First-principles data

Within r2SCAN+U, BaFe₂TiO₆ in Cm is found to have a volume of 12 Å^3/atom.
PdIn₂GeTe₅ in P31m was studied in r2SCAN+rVV10, where its volume equals 31 Å^3/atom.